We ran r2SCAN+rVV10 on Sn5SbTe4 in I4/m and found that its net magnetic moment is 0.00 μB/atom.